Simulation summary

- ruthenium aluminide in Pm-3m, cubic, vacancy-assisted K migration, substitutional on the Ru site, paired with V_Ru: optB86b-vdW on r²SCAN geometries (remark: the same calculation in r2SCAN missed its lab check; may not be converged with the cell's size; an upper bound) activation energy for diffusion with a frozen-in vacancy concentration 1.75 eV
- trimolybdenum silicide in Pm-3n, cubic, vacancy-assisted Cu migration, substitutional on the Mo site, paired with V_Mo: RPBE on r²SCAN geometries (remark: the same calculation in r2SCAN missed its lab check; an upper bound) activation energy for diffusion with a frozen-in vacancy concentration 1.59 eV
- tantalum diboride in P6/mmm, hexagonal, vacancy-assisted Fe migration, substitutional on the Ta site, paired with V_Ta: RPBE on r²SCAN geometries (remark: the same calculation in r2SCAN missed its lab check; an upper bound) activation energy for diffusion with a frozen-in vacancy concentration 4.73 eV
- intermetallic OsAl in Pm-3m, cubic, vacancy-assisted Sc migration, substitutional on the Al site, paired with V_Al: DFT (r2SCAN) (remark: this method missed its lab check; an upper bound) activation energy for diffusion with a frozen-in vacancy concentration 3.99 eV
- dimolybdenum carbide in Pbcn, orthorhombic, vacancy-assisted vanadium migration, on the Mo site, paired with a V_Mo, axes a < c < b: RPBE on r²SCAN geometries (remark: the same calculation in r2SCAN missed its lab check; a structure wasn't relaxed in its final electronic state) activation energy for diffusion with a frozen-in vacancy concentration 2.53 eV
- iridium monosilicide in Pnma, orthorhombic, vacancy-assisted Y migration, Ir sublattice, paired with V_Ir, lattice parameters b < a < c: DFT (r2SCAN) (remark: this method missed its lab check; the whole cell distorts, so it may depend on the cell's size; an upper bound) activation energy for diffusion with a frozen-in vacancy concentration 1.66 eV
- niobium carbide in Fm-3m, cubic, vacancy-assisted Zr migration, substitutional on the Nb site, paired with V_Nb: DFT (r2SCAN) (remark: this method missed its lab check) activation energy for diffusion with a frozen-in vacancy concentration 4.99 eV